First-principles data

With r²SCAN, we obtain for Os diffusing by the vacancy mechanism in dimolybdenum carbide (Mo2C) (Pbcn, #60) (on Mo's site, paired with a vacancy of Mo, axes a < c < b) (remark: this method missed its lab check) a diffusion activation energy at constant vacancy concentration of 2.45 eV. With RPBE on r2SCAN geometries, we obtain for Co diffusing by the vacancy mechanism in rhodium silicide (RhSi) (Pnma, #62) (on Rh's site, paired with a vacancy of Rh, axes b < a < c) (remark: the same calculation in r2SCAN missed its lab check; an upper bound) a diffusion activation energy at constant vacancy concentration of 2.62 eV. With RPBE on r2SCAN geometries, we obtain for Ni diffusing by the vacancy mechanism in hafnium diboride (HfB2) (P6/mmm, #191) (on Hf's site, paired with a vacancy of Hf) (remark: the same calculation in r2SCAN missed its lab check; may not be converged with the cell's size; a lower path may be missing) a diffusion activation energy at constant vacancy concentration of 4.39 eV. Calculations on vanadium diffusing by the vacancy mechanism in diniobium nitride (Nb2N) (P-31m, #162) (on Nb's site, paired with a vacancy of Nb) with RPBE on r2SCAN geometries (remark: the same calculation in r2SCAN missed its lab check) yield a diffusion activation energy at constant vacancy concentration of 2.74 eV. Calculations on Ge diffusing by the vacancy mechanism in titanium monosilicide (TiSi) (Pnma, #62) (on Si's site, paired with a vacancy of Si, axes b < c < a) with RPBE on r2SCAN geometries (remark: the same calculation in r2SCAN missed its lab check) yield a diffusion activation energy at constant vacancy concentration of 2.68 eV. Calculations on In diffusing by the vacancy mechanism in zirconium disilicide (ZrSi2) (Cmcm, #63) (on Si's site, paired with a vacancy of Si, axes c < a < b) with r²SCAN (remark: this method missed its lab check) yield a diffusion activation energy at constant vacancy concentration of 1.22 eV. With RPBE on r2SCAN geometries, we obtain for Au diffusing by the vacancy mechanism in niobium disilicide (NbSi2) (P6_222, #180) (on Si's site, paired with a vacancy of Si) (remark: the same calculation in r2SCAN missed its lab check) a diffusion activation energy at constant vacancy concentration of 0.61 eV. With RPBE on r2SCAN geometries, we obtain for Ni diffusing by the vacancy mechanism in tantalum mononitride (TaN) (P-62m, #189) (on Ta's site, paired with a vacancy of Ta) (remark: the same calculation in r2SCAN missed its lab check; may not be converged with the cell's size) a diffusion activation energy at constant vacancy concentration of 3.17 eV. Calculations on Y migration by the vacancy mechanism in WSi2 (I4/mmm) (on W's site, paired with a vacancy of W) with optB86b-vdW on r2SCAN geometries (remark: the same calculation in r2SCAN missed its lab check; may not be converged with the cell's size; an upper bound) yield a diffusion activation energy at constant vacancy concentration of 5.51 eV. Calculations on La diffusing by the vacancy mechanism in vanadium mononitride (VN) (P-6m2, #187) (on V's site, paired with a vacancy of V) with PBEsol on r2SCAN geometries (remark: the same calculation in r2SCAN missed its lab check; a structure wasn't relaxed in its final electronic state) yield a diffusion activation energy at constant vacancy concentration of 1.39 eV. With r²SCAN, we obtain for Os diffusing by the vacancy mechanism in Ru2Al3 (I4/mmm, #139) (on Al's site, paired with a vacancy of Al) (remark: this method missed its lab check; an upper bound) a diffusion activation energy at constant vacancy concentration of 0.68 eV. Calculations on Ir diffusing by the vacancy mechanism in rhodium aluminide (RhAl) (Pm-3m, #221) (on Rh's site, paired with a vacancy of Rh) with r²SCAN (remark: this method missed its lab check) yield a diffusion activation energy at constant vacancy concentration of 4.30 eV. With optB86b-vdW on r2SCAN geometries, we obtain for K diffusing by the vacancy mechanism in zirconium mononitride (ZrN) (Fm-3m, #225) (on Zr's site, paired with a vacancy of Zr) (remark: the same calculation in r2SCAN missed its lab check) a diffusion activation energy at constant vacancy concentration of 4.14 eV. With PBEsol on r2SCAN geometries, we obtain for La diffusing by the vacancy mechanism in tantalum monocarbide (TaC) (Fm-3m, #225) (on Ta's site, paired with a vacancy of Ta) (remark: the same calculation in r2SCAN missed its lab check) a diffusion activation energy at constant vacancy concentration of 5.19 eV. Calculations on Cd diffusing by the vacancy mechanism in Ta2AlC (P6_3/mmc, #194) (on Al's site, paired with a vacancy of Al) with RPBE on r2SCAN geometries (remark: the same calculation in r2SCAN missed its lab check) yield a diffusion activation energy at constant vacancy concentration of 0.68 eV. With RPBE on r2SCAN geometries, we obtain for Ti-vacancy-assisted migration of Ti-site Au in Ti2CN (I4_1/amd, #141) (an ordered alloy) (remark: the same calculation in r2SCAN missed its lab check) a diffusion activation energy at constant vacancy concentration of 2.14 eV. With RPBE on r2SCAN geometries, we obtain for Sb migration by the vacancy mechanism in IrAl (Pm-3m) (on Al's site, paired with a vacancy of Al) (remark: the same calculation in r2SCAN missed its lab check; may not be converged with the cell's size; an upper bound) a diffusion activation energy at constant vacancy concentration of 1.26 eV. With r²SCAN, we obtain for Au diffusing by the vacancy mechanism in RuTi (Pm-3m, #221) (on Ti's site, paired with a vacancy of Ti) (remark: this method missed its lab check; may not be converged with the cell's size; an upper bound) a diffusion activation energy at constant vacancy concentration of 2.81 eV. Calculations on Mn diffusing by the vacancy mechanism in titanium disilicide (TiSi2) (Cmcm, #63) (on Ti's site, paired with a vacancy of Ti, axes a < c < b) with optB86b-vdW on r2SCAN geometries (remark: the same calculation in r2SCAN missed its lab check; an upper bound) yield a diffusion activation energy at constant vacancy concentration of 4.23 eV. With r²SCAN, we obtain for Bi diffusing by the vacancy mechanism in niobium trialuminide (NbAl3) (I4/mmm, #139) (on Al's site, paired with a vacancy of Al) (remark: this method missed its lab check) a diffusion activation energy at constant vacancy concentration of 0.31 eV. With optB86b-vdW on r2SCAN geometries, we obtain for Zr diffusing by the vacancy mechanism in purple gold (AuAl2) (Fm-3m, #225) (on Al's site, paired with a vacancy of Al) (remark: the same calculation in r2SCAN missed its lab check) a diffusion activation energy at constant vacancy concentration of 0.68 eV. Calculations on K diffusing by the vacancy mechanism in scandium trialuminide (Al3Sc) (Pm-3m, #221) (on Al's site, paired with a vacancy of Al) with r²SCAN (remark: this method missed its lab check) yield a diffusion activation energy at constant vacancy concentration of 0.91 eV. Calculations on Zn migration by the vacancy mechanism in Ta2C (P-3m1) (on Ta's site, paired with a vacancy of Ta) with optB86b-vdW on r2SCAN geometries (remark: the same calculation in r2SCAN missed its lab check) yield a diffusion activation energy at constant vacancy concentration of 2.63 eV. With RPBE on r2SCAN geometries, we obtain for Sc diffusing by the vacancy mechanism in hafnium mononitride (HfN) (Fm-3m, #225) (on Hf's site, paired with a vacancy of Hf) (remark: the same calculation in r2SCAN missed its lab check) a diffusion activation energy at constant vacancy concentration of 4.36 eV.